First-principles data

[PET-OMat-S (machine-learned potential)] La4CdNiO4 (Cmmm, orthorhombic): polycrystalline shear modulus in the Voigt-Reuss-Hill approximation = 21.26 GPa, Hill-averaged Young's modulus = 56.32 GPa, maximum phonon frequency at Γ (simulation cell) = 463.9 cm^-1, Poisson's ratio (Voigt–Reuss–Hill average) = 0.324, longitudinal sound speed in the polycrystalline material = 3.703 km s⁻¹, shear sound speed (polycrystalline) = 1.889 km s⁻¹